Calculated properties

Ni2PtFe3 (Cmmm)
functional: DFT (LDA)
near-Fermi-level density of states (DOS, window half-width ≈ 0.2 eV): 0.777 states/eV per atom
spin polarisation of the electronic states near the Fermi level: -19.29 %
maximum local spin moment: 2.549 μ_B

ordered PbSe1.5S0.5 (R-3m)
functional: DFT (r2SCAN)
crystal density: 6.539 g/cm^3
mean nearest-neighbor separation: 2.772 Å
unit cell dimension a: 7.818 Å
lattice constant c: 19.67 Å
average nearest-neighbor distance around S (CN = 3): 2.705 Å
average nearest-neighbor distance around Se (CN = 3): 2.822 Å